First-principles data

Within DFT-r2SCAN, an O atom (bonded to 1 In and 3 Zn at 1.97 to 2.22 Å) in InGaZnO$_{4}$ (amorphous, low density, 5.24 g/cm³) (pristine, quenched model 8) (remark: such values missed their lab check; a learned potential made the glass) is found to have an oxygen-17 quadrupolar coupling C_Q of -1.91 MHz and an asymmetry parameter of the nuclear quadrupole interaction of 0.10.